First-principles data

Q: What does hybrid DFT (HSE06) give for a chromium dopant on a titanium site (Cr_Ti) in tausonite (strontium titanium oxide) (remark: this method missed its lab check on levels)?
A: The zero-phonon line energy E_ZPL for capture of an electron by the defect with charge 0 is 2.15 eV, the reorganisation energy λ for electron capture by a centre of charge 0 is 1.04 eV, the average phonon energy for electron capture in charge state 0 is 87 meV, the lower limit on the Huang–Rhys factor for electron capture by a center of charge 0 is 11.9, the classical barrier for nonradiative electron capture in the 0 charge state is 0.29 eV and the emission maximum assuming radiative electron capture by a center of charge 0 is 1.11 eV.

Task: estimate the hybrid DFT (HSE06) result for interstitial Ni in wurtzite CdSe (space group P63mc) (remark: a lower state may be missing; a charge may not be stable; this method missed its lab check on levels).
Answer: zero-phonon line energy E_ZPL for capture of an electron by the defect with charge +2 1.42 eV

Q: What does hybrid DFT (HSE06) give for Ru on Al's site in InAl7N8 (space group Cm) (an ordered alloy, on the 4b site with 4 N neighbours at a mean 1.90 Å)?
A: The zero-phonon energy for hole capture at a centre of charge 0 is 2.45 eV, the dFC (hole capture, initial charge state 0) is 0.71 eV, the mean phonon energy ħω for hole capture at q = 0 is 78 meV, the lower bound on the Huang–Rhys factor S for hole capture in charge state 0 is 9.1, the classical activation barrier to radiationless hole capture at a centre of charge 0 is 1.08 eV and the photoluminescence peak energy for radiative recombination of a valence-band hole with the defect in charge state 0 is 1.74 eV.

Q: What does r²SCAN with HSE06 band edges give for molybdenum at an interstitial site (Mo_i) in C-type dysprosium(III) oxide (remark: a lower state may be missing; an unsure finite-size correction)?
A: The zero-phonon energy for hole capture at a centre of charge +2 is 2.92 eV, the dFC (hole capture, initial charge state +2) is 0.87 eV, the mean phonon energy ħω for hole capture at q = +2 is 55 meV, the lower bound on the Huang–Rhys factor S for hole capture in charge state +2 is 15.7, the classical activation barrier to radiationless hole capture at a centre of charge +2 is 1.20 eV and the free-to-bound emission linewidth at 300 K (hole capture in charge state +2) is 0.58 eV.

Q: What does r²SCAN with HSE06 band edges give for a tin dopant on a selenium site (Sn_Se) in cubic zinc(II) selenide (remark: may be too deep)?
A: The zero-phonon line energy E_ZPL for capture of an electron by the defect with charge +1 is 1.49 eV, the reorganisation energy λ for electron capture by a centre of charge +1 is 0.50 eV, the average phonon energy for electron capture in charge state +1 is 16 meV, the lower limit on the Huang–Rhys factor for electron capture by a center of charge +1 is 30.7, the classical barrier for nonradiative electron capture in the +1 charge state is 0.50 eV and the emission FWHM at 300 K for electron capture in charge state +1 is 0.38 eV.

Task: estimate the r²SCAN with HSE06 band edges result for a barium dopant on a gallium site (Ba_Ga) in ZB gallium(III) arsenide (remark: this method missed its lab check on levels).
Answer: zero-phonon line energy E_ZPL for capture of an electron by the defect with charge 0 0.71 eV, reorganisation energy λ for electron capture by a centre of charge 0 0.35 eV, average phonon energy for electron capture in charge state 0 19 meV, classical barrier for nonradiative electron capture in the 0 charge state 0.10 eV and emission FWHM at 300 K for electron capture in charge state 0 0.32 eV

Task: estimate the hybrid DFT (HSE06) result for a niobium dopant on a carbon site (Nb_C) in zinc-blende carborundum (remark: a charge may not be stable).
Answer: zero-phonon line energy E_ZPL for capture of an electron by the defect with charge +2 1.50 eV, reorganisation energy λ for electron capture by a centre of charge +2 0.42 eV, average phonon energy for electron capture in charge state +2 58 meV, lower limit on the Huang–Rhys factor for electron capture by a center of charge +2 7.3, classical barrier for nonradiative electron capture in the +2 charge state 0.68 eV and emission maximum assuming radiative electron capture by a center of charge +2 1.07 eV

Task: estimate the hybrid DFT (HSE06) result for interstitial W in Ta3N5 (space group Cmcm) (remark: a lower state may be missing; an unsure finite-size correction; a charge may not be stable; this method missed its lab check on levels).
Answer: zero-phonon energy for hole capture at a centre of charge +5 1.17 eV, dFC (hole capture, initial charge state +5) 0.68 eV, mean phonon energy ħω for hole capture at q = +5 55 meV, lower bound on the Huang–Rhys factor S for hole capture in charge state +5 12.4 and classical activation barrier to radiationless hole capture at a centre of charge +5 0.09 eV

Q: What does r²SCAN with HSE06 band edges give for a carbon dopant on a hafnium site (C_Hf) in monoclinic hafnium dioxide?
A: The zero-phonon energy for hole capture at a centre of charge -2 is 4.06 eV, the dFC (hole capture, initial charge state -2) is 2.78 eV, the mean phonon energy ħω for hole capture at q = -2 is 45 meV, the lower bound on the Huang–Rhys factor S for hole capture in charge state -2 is 61.8, the classical activation barrier to radiationless hole capture at a centre of charge -2 is 0.15 eV and the free-to-bound emission linewidth at 300 K (hole capture in charge state -2) is 0.99 eV.

Q: What does r²SCAN+rVV10 with HSE06 band edges give for a zirconium dopant on a molybdenum site (Zr_Mo) in 3R-molybdenum(IV) sulfide (space group R3m)?
A: The zero-phonon energy for hole capture at a centre of charge -2 is 0.72 eV, the dFC (hole capture, initial charge state -2) is 0.02 eV and the free-to-bound emission linewidth at 300 K (hole capture in charge state -2) is 0.07 eV.

Q: What does DD-RSH-CAM give for a calcium dopant on an yttrium site (Ca_Y) in bixbyite yttrium(III) oxide (lattice site of multiplicity 8 and Wyckoff letter a, bonded to 6 O, bond lengths averaging 2.28 Å) (remark: a lower state may be missing; this method missed its lab check on levels)?
A: The zero-phonon line energy E_ZPL for capture of an electron by the defect with charge 0 is 5.18 eV, the reorganisation energy λ for electron capture by a centre of charge 0 is 1.41 eV, the average phonon energy for electron capture in charge state 0 is 48 meV, the lower limit on the Huang–Rhys factor for electron capture by a center of charge 0 is 29.2, the classical barrier for nonradiative electron capture in the 0 charge state is 2.52 eV and the emission maximum assuming radiative electron capture by a center of charge 0 is 3.77 eV.

Q: What does DD-RSH-CAM give for a hafnium dopant on a silicon site (Hf_Si) in alpha-trisilicon tetranitride (6c site, 4-fold coordinated by nitrogen, average site–N distance 1.74 Å)?
A: The zero-phonon energy for hole capture at a centre of charge -1 is 5.94 eV, the dFC (hole capture, initial charge state -1) is 1.05 eV, the mean phonon energy ħω for hole capture at q = -1 is 85 meV, the lower bound on the Huang–Rhys factor S for hole capture in charge state -1 is 12.3, the classical activation barrier to radiationless hole capture at a centre of charge -1 is 5.67 eV and the photoluminescence peak energy for radiative recombination of a valence-band hole with the defect in charge state -1 is 4.89 eV.

Task: estimate the r²SCAN with HSE06 band edges result for gallium at a substitutional site (Ga_C) in cubic carbon (space group Fd-3m) (remark: this method missed its lab check on levels).
Answer: zero-phonon line energy E_ZPL for capture of an electron by the defect with charge 0 3.98 eV, reorganisation energy λ for electron capture by a centre of charge 0 0.17 eV, average phonon energy for electron capture in charge state 0 140 meV, lower limit on the Huang–Rhys factor for electron capture by a center of charge 0 1.2, classical barrier for nonradiative electron capture in the 0 charge state 21.87 eV and emission FWHM at 300 K for electron capture in charge state 0 0.36 eV

Task: estimate the r²SCAN with HSE06 band edges result for Ta on Zr's site in HfZrO4 (space group Cmmm) (remark: this method missed its lab check on levels).
Answer: zero-phonon energy for hole capture at a centre of charge 0 4.44 eV, dFC (hole capture, initial charge state 0) 1.08 eV, mean phonon energy ħω for hole capture at q = 0 81 meV, lower bound on the Huang–Rhys factor S for hole capture in charge state 0 13.4, classical activation barrier to radiationless hole capture at a centre of charge 0 2.62 eV and free-to-bound emission linewidth at 300 K (hole capture in charge state 0) 0.73 eV

Q: What does hybrid DFT (HSE06) give for a zinc dopant on a gallium site (Zn_Ga) in monoclinic Al7 Ga1 N8 (space group Cm) (atomically ordered alloy) (remark: a lower state may be missing; not checked against measurements)?
A: The zero-phonon line energy E_ZPL for capture of an electron by the defect with charge 0 is 4.37 eV, the reorganisation energy λ for electron capture by a centre of charge 0 is 0.62 eV, the average phonon energy for electron capture in charge state 0 is 73 meV, the lower limit on the Huang–Rhys factor for electron capture by a center of charge 0 is 8.5, the classical barrier for nonradiative electron capture in the 0 charge state is 5.67 eV and the emission maximum assuming radiative electron capture by a center of charge 0 is 3.75 eV.

Q: What does DD-RSH-CAM give for a barium dopant on a gallium site (Ba_Ga) in α-gallium(III) nitride (remark: this method missed its lab check on levels)?
A: The zero-phonon line energy E_ZPL for capture of an electron by the defect with charge 0 is 2.16 eV, the reorganisation energy λ for electron capture by a centre of charge 0 is 0.75 eV, the average phonon energy for electron capture in charge state 0 is 52 meV, the lower limit on the Huang–Rhys factor for electron capture by a center of charge 0 is 14.6, the classical barrier for nonradiative electron capture in the 0 charge state is 0.65 eV and the emission maximum assuming radiative electron capture by a center of charge 0 is 1.40 eV.

Task: estimate the hybrid DFT (HSE06) result for silver at an interstitial site (Ag_i) in baddeleyite (zirconium oxide) (remark: a lower state may be missing; this method missed its lab check on levels).
Answer: zero-phonon line energy E_ZPL for capture of an electron by the defect with charge +2 3.67 eV, reorganisation energy λ for electron capture by a centre of charge +2 1.45 eV, average phonon energy for electron capture in charge state +2 60 meV, classical barrier for nonradiative electron capture in the +2 charge state 0.85 eV, emission maximum assuming radiative electron capture by a center of charge +2 2.22 eV and emission FWHM at 300 K for electron capture in charge state +2 0.77 eV

Task: estimate the DD-RSH-CAM result for an yttrium dopant on an indium site (Y_In) in rhombohedral IGZO (space group R3m) (remark: not converged with the cell's size; the carriers may be the host's own; a charge may not be stable).
Answer: zero-phonon line energy E_ZPL for capture of an electron by the defect with charge +1 3.36 eV, reorganisation energy λ for electron capture by a centre of charge +1 1.35 eV, average phonon energy for electron capture in charge state +1 40 meV, lower limit on the Huang–Rhys factor for electron capture by a center of charge +1 34.0, classical barrier for nonradiative electron capture in the +1 charge state 0.76 eV and emission maximum assuming radiative electron capture by a center of charge +1 2.02 eV

Task: estimate the r²SCAN with HSE06 band edges result for interstitial Cl in CaF2 (space group Fm-3m) (remark: a lower state may be missing).
Answer: zero-phonon line energy E_ZPL for capture of an electron by the defect with charge 0 6.94 eV, reorganisation energy λ for electron capture by a centre of charge 0 2.70 eV and emission FWHM at 300 K for electron capture in charge state 0 0.97 eV

Q: What does hybrid DFT (HSE06) give for a chlorine dopant on a nitrogen site (Cl_N) in sinoite (disilicon dinitride oxide)?
A: The zero-phonon energy for hole capture at a centre of charge -1 is 4.17 eV, the dFC (hole capture, initial charge state -1) is 1.45 eV, the photoluminescence peak energy for radiative recombination of a valence-band hole with the defect in charge state -1 is 2.73 eV and the free-to-bound emission linewidth at 300 K (hole capture in charge state -1) is 0.79 eV.

Task: estimate the r²SCAN with HSE06 band edges result for a copper dopant on a barium site (Cu_Ba) in rhombohedral barium titanium oxide (remark: this method missed its lab check on levels).
Answer: zero-phonon line energy E_ZPL for capture of an electron by the defect with charge +1 2.39 eV, reorganisation energy λ for electron capture by a centre of charge +1 0.97 eV, average phonon energy for electron capture in charge state +1 69 meV, lower limit on the Huang–Rhys factor for electron capture by a center of charge +1 14.1, classical barrier for nonradiative electron capture in the +1 charge state 0.52 eV and emission FWHM at 300 K for electron capture in charge state +1 0.65 eV

Task: estimate the hybrid DFT (HSE06) result for a titanium dopant on a gallium site (Ti_Ga) in zinc-blende gallium(III) phosphide (remark: this method missed its lab check on levels).
Answer: zero-phonon energy for hole capture at a centre of charge -1 1.57 eV, dFC (hole capture, initial charge state -1) 0.13 eV, mean phonon energy ħω for hole capture at q = -1 32 meV, lower bound on the Huang–Rhys factor S for hole capture in charge state -1 4.2, classical activation barrier to radiationless hole capture at a centre of charge -1 3.86 eV and photoluminescence peak energy for radiative recombination of a valence-band hole with the defect in charge state -1 1.43 eV

Task: estimate the r²SCAN+rVV10 with HSE06 band edges result for a hafnium dopant on an arsenic site (Hf_As) in monoclinic arsenic(III) selenide (space group P21/c) (occupying 4e with 3 Se neighbours at an average 2.42 Å) (remark: this method missed its lab check on levels).
Answer: zero-phonon energy for hole capture at a centre of charge 0 1.27 eV

Q: What does hybrid DFT (HSE06) give for a lithium dopant on a tungsten site (Li_W) in 2H-tungsten(IV) selenide (remark: a lower state may be missing)?
A: The zero-phonon energy for hole capture at a centre of charge -2 is 0.95 eV, the dFC (hole capture, initial charge state -2) is 0.10 eV, the mean phonon energy ħω for hole capture at q = -2 is 18 meV, the lower bound on the Huang–Rhys factor S for hole capture in charge state -2 is 5.7, the classical activation barrier to radiationless hole capture at a centre of charge -2 is 1.80 eV and the photoluminescence peak energy for radiative recombination of a valence-band hole with the defect in charge state -2 is 0.85 eV.

Q: What does r²SCAN with HSE06 band edges give for iron at an interstitial site (Fe_i) in B-tantalum(V) oxide (remark: a lower state may be missing)?
A: The zero-phonon energy for hole capture at a centre of charge +2 is 2.65 eV, the dFC (hole capture, initial charge state +2) is 1.00 eV, the mean phonon energy ħω for hole capture at q = +2 is 60 meV, the lower bound on the Huang–Rhys factor S for hole capture in charge state +2 is 16.6, the classical activation barrier to radiationless hole capture at a centre of charge +2 is 0.69 eV and the free-to-bound emission linewidth at 300 K (hole capture in charge state +2) is 0.63 eV.

Task: estimate the hybrid DFT (HSE06) result for a calcium dopant on a gallium site (Ca_Ga) in β-gallia (4i Wyckoff site, 6 O neighbours, mean distance 2.00 Å) (remark: a lower state may be missing; not checked against measurements).
Answer: zero-phonon line energy E_ZPL for capture of an electron by the defect with charge 0 3.49 eV, reorganisation energy λ for electron capture by a centre of charge 0 1.24 eV, average phonon energy for electron capture in charge state 0 58 meV, lower limit on the Huang–Rhys factor for electron capture by a center of charge 0 21.4, classical barrier for nonradiative electron capture in the 0 charge state 1.03 eV and emission maximum assuming radiative electron capture by a center of charge 0 2.26 eV

Q: What does DD-RSH-CAM give for copper at an interstitial site (Cu_i) in tetragonal rutile stannic oxide (remark: a lower state may be missing; the carriers may be the host's own; a charge may not be stable; this method missed its lab check on levels)?
A: The zero-phonon line energy E_ZPL for capture of an electron by the defect with charge +3 is 3.71 eV, the reorganisation energy λ for electron capture by a centre of charge +3 is 1.26 eV, the average phonon energy for electron capture in charge state +3 is 66 meV, the lower limit on the Huang–Rhys factor for electron capture by a center of charge +3 is 19.1, the classical barrier for nonradiative electron capture in the +3 charge state is 1.20 eV and the emission maximum assuming radiative electron capture by a center of charge +3 is 2.45 eV.

Task: estimate the hybrid DFT (HSE06) result for phosphorus at an interstitial site (P_i) in monoclinic tetraboron carbide (space group Cm) (remark: a lower state may be missing; this method missed its lab check on levels).
Answer: zero-phonon energy for hole capture at a centre of charge -1 1.93 eV, dFC (hole capture, initial charge state -1) 0.21 eV, mean phonon energy ħω for hole capture at q = -1 104 meV, lower bound on the Huang–Rhys factor S for hole capture in charge state -1 2.1, classical activation barrier to radiationless hole capture at a centre of charge -1 3.43 eV and photoluminescence peak energy for radiative recombination of a valence-band hole with the defect in charge state -1 1.71 eV

Q: What does DD-RSH-CAM give for an iron dopant on a germanium site (Fe_Ge) in alpha-quartz germanium oxide (remark: this method missed its lab check on levels)?
A: The zero-phonon line energy E_ZPL for capture of an electron by the defect with charge 0 is 5.10 eV, the reorganisation energy λ for electron capture by a centre of charge 0 is 1.50 eV, the average phonon energy for electron capture in charge state 0 is 65 meV, the lower limit on the Huang–Rhys factor for electron capture by a center of charge 0 is 23.2, the classical barrier for nonradiative electron capture in the 0 charge state is 2.16 eV and the emission maximum assuming radiative electron capture by a center of charge 0 is 3.60 eV.

Q: What does r²SCAN+rVV10 with HSE06 band edges give for a tin dopant on a tellurium site (Sn_Te) in zinc-blende cadmium(II) telluride (space group F-43m) (remark: may be too deep)?
A: The zero-phonon line energy E_ZPL for capture of an electron by the defect with charge +2 is 1.03 eV and the reorganisation energy λ for electron capture by a centre of charge +2 is 1.05 eV.

Q: What does DD-RSH-CAM give for a molybdenum dopant on a cadmium site (Mo_Cd) in wurtzite cadmium(II) sulfide?
A: The zero-phonon energy for hole capture at a centre of charge +1 is 1.53 eV, the dFC (hole capture, initial charge state +1) is 0.63 eV, the mean phonon energy ħω for hole capture at q = +1 is 35 meV, the lower bound on the Huang–Rhys factor S for hole capture in charge state +1 is 18.0, the classical activation barrier to radiationless hole capture at a centre of charge +1 is 0.32 eV and the photoluminescence peak energy for radiative recombination of a valence-band hole with the defect in charge state +1 is 0.90 eV.

Task: estimate the r²SCAN with HSE06 band edges + a polaron self-interaction correction result for an yttrium dopant on a silicon site (Y_Si) in zircon-type hafnium orthosilicate (remark: this method missed its lab check on levels).
Answer: zero-phonon line energy E_ZPL for capture of an electron by the defect with charge 0 5.03 eV, reorganisation energy λ for electron capture by a centre of charge 0 1.43 eV, average phonon energy for electron capture in charge state 0 87 meV, lower limit on the Huang–Rhys factor for electron capture by a center of charge 0 16.4, classical barrier for nonradiative electron capture in the 0 charge state 2.25 eV and emission FWHM at 300 K for electron capture in charge state 0 0.86 eV